When the gas-phase reaction GeMe3(iPr-amd) → GeMe3 + iPr-amd (iPr-amd: N,N'-diisopropylacetamidinato) is calculated with PBE0-D3(BJ), the shortest Ge-N distance to the leaving ligand in the reactant is 1.900 Å, the longest Ge-N distance to the leaving ligand in the reactant is 2.714 Å, the total Wiberg-Mayer bond order to the leaving ligand is 0.81, the relaxed force constant of the bond that breaks is 255 N/m, the Bader charge on the leaving ligand in the reactant is -0.59 e and the electronic dissociation energy to unrelaxed fragments is 366 kJ/mol.